Crystal & Case & Method & Remark & ⁶⁷Zn quadrupolar coupling constant C_Q [MHz] \\
\hline
low-density amorphous structure of InGaZnO$_4$ at 4.75 grams per cubic centimetre & Zn atom (bonded to 3 O and 1 H; to 4 O without the defect; 1.79 Å from the defect) at an O vacancy holding one H (charge +1; as H on metal; the missing O was bonded to 1 In, 1 Ga and 1 Zn; nearest metals Zn at 1.8 Å, Ga at 2.2 Å, In at 2.2 Å, Ga at 3.2 Å and Zn at 3.7 Å) & LAK on r²SCAN geometries & such values missed their lab check; a learned potential made the glass & 25.9 \\